{"compound": "Cd₂Cl₇CsRb₂", "space_group": "I4/mmm", "method": "r2SCAN+rVV10 shifted to the HSE06 gap", "ordinary refractive index at 589 nm": 1.74, "c-axis refractive index at 589 nm": 1.75}
{"compound": "BiCs₃O₈P₂", "space_group": "P-3m1", "method": "r2SCAN", "m_n* parallel to the (001) plane [m_0]": 0.49, "effective electron mass in the c direction [m_0]": 1.3}